We ran RPBE on rescaled r2SCAN geometries on a freestanding 1.87-nm-thick (01-11)-oriented thin film of trigonal ditantalum nitride (P-3m1, trigonal) (24 atomic layers, both faces Ta-terminated and cut 0.18 Å above the next N layer) and found that its density of states at the Fermi level is 0.609 states/(eV atom).
When platinum atoms randomly occupying nickel lattice sites in cubic nickel monoaluminide (Pm-3m, cubic) (25.0 per 100 lattice sites, or 50% of the Ni sites) is calculated with LDA on PBEsol geometries, the density of states at the Fermi level is 0.35 states/(eV atom).
We ran LDA on PBEsol geometries on disorder due to antisite defects in tetragonal molybdenum disilicide (I4/mmm, tetragonal) (long-range order parameter 0.76, where 1 is ordered and 0 random, begun with parallel moments) (remark: run without spin, though such a defect may be magnetic; relaxed without spin) and found that its density of states at the Fermi level is 0.30 states/(eV atom) and its E − E_perfect per atom is 0.293 eV atom⁻¹.
We ran DFT (PBEsol) on amorphous solid Ti72W18N10 (melt-quenched) (remark: a learned potential made the glass) and found that its density of states at the Fermi level is 1.1 states/(eV atom).
We ran PBEsol + non-self-consistent spin-orbit coupling on rescaled r2SCAN geometries on a freestanding 0.64-nm-thick (100)-oriented thin film of tetragonal ditungsten nitride (I41/amd, tetragonal) (3 atomic layers) and found that its density of states at the Fermi level is 0.734 states/(eV atom).
We ran PBEsol on rescaled r2SCAN geometries on a freestanding 3.06-nm-thick (100)-oriented thin film of cubic ruthenium monosilicide (Pm-3m, cubic) (21 atomic layers, both faces Si-terminated) and found that its density of states at the Fermi level is 0.266 states/(eV atom).
When a freestanding 2.23-nm-thick (100)-oriented thin film of cubic tantalum carbide (Fm-3m, cubic) (10 atomic layers) is calculated with RPBE on rescaled r2SCAN geometries, the density of states at the Fermi level is 0.292 states/(eV atom).
When osmium atoms randomly occupying silicon lattice sites in cubic osmium monosilicide (Pm-3m, cubic) (6.1 per 100 lattice sites, or 12% of the Si sites, begun with parallel moments) is calculated with LDA on PBEsol geometries (remark: relaxed without spin), the density of states at the Fermi level is 0.32 states/(eV atom).
We ran DFT (PBEsol) on copper atoms randomly occupying tantalum lattice sites in cubic tantalum (Im-3m, cubic) (3.0 per 100 lattice sites) and found that its density of states at the Fermi level is 1.2 states/(eV atom).
We ran RPBE on rescaled PBEsol geometries on a freestanding nanowire (growth direction [111], diameter 0.83 nm) of cubic cobalt (Fm-3m, cubic) (31 atoms per repeat) (remark: a lower magnetic state may have been missed) and found that its density of states at the Fermi level is 0.908 states/(eV atom).
We ran LDA on PBEsol geometries on randomly placed Ti atoms on Al sites in RuAl (Pm-3m) (11.8 per 100 lattice sites, or 24% of the Al sites) and found that its density of states at the Fermi level is 0.74 states/(eV atom).
When a freestanding 0.71-nm-thick (111)-oriented thin film of cubic silver (Fm-3m, cubic) (3 atomic layers, with 6.9 N atoms/nm² adsorbed in an ordered layer on the top face) is calculated with PBEsol on rescaled r2SCAN geometries, the DOS at EF per conductor atom is 0.423 states/(eV atom).
When randomly placed Mo atoms on Ir sites in Ir (Fm-3m) (2.9 per 100 lattice sites) is calculated with LDA on PBEsol geometries, the density of states at the Fermi level is 0.87 states/(eV atom).